DFT results

HSE06 ΔSCF on r²SCAN geometries predicts that a Zn atom (neighbours O at 1.90, 1.92, 2.02 and 2.41 Å; nearest metal In at 3.01 Å; 2.5 Å from the defect) at an O vacancy (charge +2; the missing O was bonded to 2 In and 1 Zn; nearest metals In at 2.2 Å, Zn at 2.5 Å, Ga at 2.9 Å, In at 3.4 Å and Zn at 3.5 Å) in InGaZnO₄ quenched into the amorphous state at 3 K ps⁻¹ (remark: not checked against measurements; a learned potential made the glass; without the cell's charged background, about 0.2 eV higher per unit of positive charge) has a ΔBE(Zn 2p) relative to the Zn mean in the defect-free film of 0.74 eV.